Compound; Symmetry; Case; Theory; Result
ZnPt3O6; Cmmm; neutral Zn vacancy, Zn-rich; DFT (r2SCAN); "energy of formation with atoms fixed at their unrelaxed positions 3.72 eV; total magnetic moment change ΔM 0.0 μ_B"
SrGa₂As₂; #10; neutral gallium vacancy, 2n position, fractional coordinates 0.39, 0.5, 0.72, Ga-rich chemical potential; DFT (r2SCAN); energy of formation with atoms fixed at their unrelaxed positions 2.55 eV
CrB-type NiB; -; neutral nickel vacancy, Ni-rich limit; DFT (r2SCAN); "energy of formation with atoms fixed at their unrelaxed positions 1.94 eV; total magnetic moment change ΔM 0.0 μ_B"
Pd₅ZnSe; #123; neutral palladium vacancy, Pd-rich chemical potentials, position 4i, (x, y, z) = (0, 0.5, 0.27); DFT (r2SCAN); "energy of formation with atoms fixed at their unrelaxed positions 0.93 eV; total magnetic moment change ΔM 0.0 μ_B"
CuHg₂GaTe₄; #121; neutral mercury vacancy, Hg-rich limit; r²SCAN+rVV10; "energy of formation with atoms fixed at their unrelaxed positions 1.30 eV; total magnetic moment change ΔM 0.0 μ_B"
La₂₁Mn₈C₁₂Bi₇; #225; neutral bismuth vacancy, Bi-rich growth, Wyckoff site 4b at x = 0.5, y = 0.5, z = 0.5; DFT (r2SCAN); "energy of formation with atoms fixed at their unrelaxed positions 3.28 eV; total magnetic moment change ΔM 0.0 μ_B"
Zr₂Ni₁₂P₇; #174; neutral phosphorus vacancy, Wyckoff 1e, x = 2/3, y = 1/3, z = 0, P-rich chemical potentials; DFT (r2SCAN); "energy of formation with atoms fixed at their unrelaxed positions 2.23 eV; total magnetic moment change ΔM 0.0 μ_B"
wolframite-type ScNbO₄; #13; neutral oxygen vacancy, 4g (0.28, 0.39, 0.06), oxygen-rich growth; DFT (r2SCAN); "energy of formation with atoms fixed at their unrelaxed positions 6.29 eV; total magnetic moment change ΔM 0.0 μ_B"